First-principles data

InGaZnO4 (amorphous, low density, 4.75 g/cm³), Ga atom (bonded to 4 O; 2.78 Å from the defect) at interstitial H (charge -1; as H on metal; nearest metals In at 1.8 Å, Ga at 2.8 Å, In at 3.1 Å, In at 3.1 Å and Zn at 3.2 Å)
functional: HSE06 on r2SCAN geometries
remark: such values missed their lab check; a learned potential made the glass; usually not the lowest form at this charge
⁷¹Ga quadrupole coupling constant (C_Q): 6.5 MHz